Computed values

## Cu₂CdSiSe₂S₂ (space group C2)
r2SCAN results
energy of formation: -0.55 eV per atom

## LiNi₆Ga₆ (space group P6/mmm)
r2SCAN results
energy of formation: -0.39 eV per atom

## Mg₂Pd₃Au (space group Cmmm)
r2SCAN+rVV10 results
energy of formation: -0.59 eV per atom

## Sr₁₀MnRu₄O₂₀ (space group I4/mmm)
r2SCAN results
energy of formation: -2.44 eV per atom

## Al₇RhRu₈O₃₂ (space group P1̄)
r2SCAN results
energy of formation: -1.86 eV per atom

## Rb₂Ca₂Si₂O₇ (space group P3̄1m)
r2SCAN+rVV10 results
energy of formation: -2.98 eV per atom

## Ru₆₃Rh (space group Fmm2)
r2SCAN results
energy of formation: 0.00 eV per atom

## Sr₃V₅O₁₂ (space group Ia3̄d)
r2SCAN+U results
energy of formation: -2.81 eV per atom

## Pt₄GaSi₃ (space group Pm)
r2SCAN results
energy of formation: -0.74 eV per atom

## YCuZnAs₂ (space group P3m1)
r2SCAN+rVV10 results
energy of formation: -0.81 eV per atom

## InSb₂S₄I (space group C2/m)
HSE06+D3 results
energy of formation: -0.44 eV per atom

## TlNiF₆ (space group R3̄)
r2SCAN+rVV10 results
energy of formation: -1.96 eV per atom

## Sc₉Al₃N₂ (space group P3̄m1)
r2SCAN results
energy of formation: -0.90 eV per atom

## BiMn₂O₆ (space group P3̄1m)
r2SCAN+rVV10 results
energy of formation: -1.81 eV per atom

## stannite Cu2HgGeTe4 (space group I-42m)
r2SCAN results
energy of formation: -0.15 eV per atom

## A-type yttrium sesquioxide (space group P3̄m1)
r2SCAN results
energy of formation: -3.82 eV per atom
lab value: Y2O3 (cubic, Ia-3): formation enthalpy = -1905 kJ/mol (298 K)

## Sr₂SnS₄ (space group Ama2)
r2SCAN results
energy of formation: -1.63 eV per atom

## Zr₂Mn₃Os (space group P6₃/mmc)
r2SCAN results
energy of formation: -0.32 eV per atom

## Mg₇Zn₁₆BiAs₁₆ (space group C2/m)
r2SCANh results
energy of formation: -0.39 eV per atom

## Hf₅Sb₉ (space group P4/n)
r2SCAN results
energy of formation: -0.50 eV per atom

## LiPdPb₄ (space group I4/mcm)
r2SCAN+rVV10 results
energy of formation: -0.21 eV per atom

## Au₈Sn₃ (space group R3̄c)
r2SCAN results
energy of formation: 0.02 eV per atom

## Al₂BiAs (space group I4̄2d)
HSE06+D3 results
energy of formation: -0.21 eV per atom

## In₃O₃N (space group R3̄m)
HSE06 results
energy of formation: -1.10 eV per atom

## NaCuO₂ (sodium cuprate(III)) (space group C2/m)
r2SCAN results
energy of formation: -1.16 eV per atom

## yttrium gallium garnet (YGG)
HSE06 results
energy of formation: -2.68 eV per atom

## La₈TiIr₂₄Al₁₅ (space group Cmm2)
r2SCAN results
energy of formation: -0.92 eV per atom

## Cu₂GeTeS₂ (space group Imm2)
r2SCANh results
energy of formation: -0.34 eV per atom

## YRu3Si2 (space group P6/mmm)
r2SCAN results
energy of formation: -0.69 eV per atom

## Pd₄Cu₅Al (space group R3̄m)
r2SCAN+rVV10 results
energy of formation: -0.31 eV per atom

## CaLaFeSnO₆ (space group Pc)
r2SCAN results
energy of formation: -2.61 eV per atom

## Bi₂MgS₄ (space group Fd3̄m)
r2SCAN+rVV10 results
energy of formation: -0.75 eV per atom